SiO$_{2}$ [P3$_{1}$21, #152], α-quartz structure, (0001)[$\bar{1}$2$\bar{1}$0] shear, all other stress components relaxed / DFT-r2SCAN (remark: the indices depend on the axes' setting, which may be turned 180° about c from the usual one) / normal strain ε$_{n}$ across the shear plane at γ = 1.4%: 0.0 % / normal strain ε$_{n}$ across the shear plane at γ = 3.5%: 0.0 % / normal strain ε$_{n}$ across the shear plane at γ = 7%: -0.2 % / normal strain ε$_{n}$ across the shear plane at γ = 10.5%: -0.5 %
amorphous Al$_{2}$O$_{3}$/monolayer MoS$_{2}$ stack, mean line of the regular O atoms inside the amorphous Al2O3 in a stack / PBEsol ΔSCF on HSE06+D3(BJ) geometries (remark: one small model of the interface) / core-level O 1s binding energy (from the valence band maximum of monolayer MoS2, calibrated to one measured line): 529.88 eV
periclase (MgO), Li interstitial, q = +1, n$_{def}$ = 1 × 10²⁰ cm⁻³, no scattering by free carriers / HSE06 (partly with r²SCAN force constants) + T-matrix and Boltzmann transport (remark: the same calculation in r2SCAN missed its lab check on dopants that give free carriers; the defect's scattering is probably a little low) / avg. phonon-defect relaxation rate 1/τ$_{def}$ (f = 2 THz): 3.6 ns⁻¹ / avg. phonon-defect relaxation rate 1/τ$_{def}$ (f = 3 THz): 21 ns⁻¹ / avg. phonon-defect relaxation rate 1/τ$_{def}$ (f = 4 THz): 62 ns⁻¹ / avg. phonon-defect relaxation rate 1/τ$_{def}$ (f = 6 THz): 120 ns⁻¹ / avg. phonon-defect relaxation rate 1/τ$_{def}$ (f = 8 THz): 140 ns⁻¹ / avg. phonon-defect relaxation rate 1/τ$_{def}$ (f = 12 THz): 190 ns⁻¹
initially bare Ge(100), with buckled dimers (p(2×2)), after adsorbing 4.7 Cl per nm², reaction HCl(g) → Cl(surface) + 1/2 H2(g), 1.28 nm² cell / HSE06//r²SCAN+rVV10 (remark: r2SCAN+rVV10 missed its lab check on metals) / mean differential reaction energy over the range from zero to this coverage: -1.08 eV
NiCp2 adsorbed on Ni-terminated δ-Ni2Si(100) (axes b < a < c) precovered with 6.4 CH3 per nm², surface cell area 1.57 nm² / rev-vdW-DF2 / total net Bader charge summed over the adsorbate atoms: 0.00 e / adsorption-induced work function shift Δφ: -0.32 eV / highest unscaled harmonic adsorbate frequency ω$_{max}$: 3159 cm⁻¹
one W atom on free-standing monolayer 1H-WSe2 with O in place of one Se of the upper face / rev-vdW-DF2 on r²SCAN+rVV10 geometries (remark: not checked against measurements; the top is a crossing of two electronic states; assumes that the spin changes freely; a lower state that displaces an atom of the sheet isn't counted) / trans-sheet penetration energy barrier measured from the deepest adsorption or binding site: 2.63 eV
otherwise clean Si(001)-2×1, reaction Cl* + H* → HCl(g) (recombinative desorption) at the two atoms of one dimer (Ge-Cl and Ge-H), 2.36 nm² cell / r²SCAN+rVV10 / TS distance between the Cl and H atoms that become bonded: 1.44 Å / TS bond length of the Ge–H bond that is cleaved: 2.04 Å / TS bond length of the Ge–Cl bond that is cleaved: 2.56 Å / lower-bound estimate of the transition structure's imaginary frequency: 186 cm⁻¹
clean Si(100)-p(2×2) buckled-dimer surface after addition of 6.8 Cl atoms per nm², recoil ejection of SiCl from the surface, 9.526 eV of recoil energy imparted along the outward normal to the entire SiCl moiety, attached via 3 Si–Si bonds with its Si lying 1.94 Å beneath the topmost atom, 1.18 nm² simulation cell, 0 K, single run / r²SCAN molecular dynamics / ΔPE at 120.14 fs: 7.16 eV / ΔPE at 153.33 fs: 7.29 eV